At the PBEsol level, the Co3CuNb2(010) surface in Ama2, no. 40 (12.3 Å film) shows a DOS near E_F (about ±0.2 eV) of 1.331 states/eV per atom, a degree of spin polarisation around E_F of -2.92 % and a largest local spin magnetic moment μ_spin of 1.087 Bohr magnetons.